Calculated properties

With RPA+ on HSE06's orbitals, we obtain for migration of the Pd interstitial in 3C-carborundum (net charge 0) (remark: this method missed its lab check) an E_mig for diffusion in three dimensions of 1.96 eV.